CsAlI4 (space group P21/c) by the Bethe-Salpeter equation (on r2SCAN's bands) -> binding energy of the lowest singlet exciton by the Bethe-Salpeter equation 1.380 eV, height of the first bright exciton above the lowest singlet 400 meV, separation of the lowest singlet from the first that isn't dark 48 meV, height of the lowest singlet exciton above the lowest triplet 261.2 meV